Compound, System, Method, Minimum N-Al distance between adsorbate N and surface Al [Å], Maximum adsorption-induced Si–N bond length change [Å], Maximum adsorption-induced C–N bond length change [Å]
SiH3(NMe2) adsorbed on bare Al(111), "coverage 0.91 per nm², intact", r2SCAN+rVV10, 2.21, 0.081, 0.037